DFT results

When intermetallic Sc₆NiRh₅ in Immm, #71 is calculated with r²SCAN, the C11 is 215 GPa, the C12 is 113 GPa, the C13 is 102 GPa, the C22 is 210 GPa, the C23 is 113 GPa and the C33 is 214 GPa.
When intermetallic Ca₂MgPd₂ in C2/c, #15 is calculated with r²SCAN, the 4d-projected electron count per Pd site in the occupied bands is 9.7 and the Pd 4d-band center vs. EF (occupied states) is -3.02 eV.
When the manganese palladium oxide MnPd₃O₈ in R3̄m, #166 is calculated with r²SCAN, the ab-plane effective electron mass is 1.7 m0 and the electron effective mass along the c axis is 1.2 m0.
We ran r2SCAN+rVV10 on the strontium bismuth gold selenide SrBiAuSe₃ in P2₁/m, #11 and found that its average imaginary part of the interband relative permittivity (800–2500 nm) is 5.6.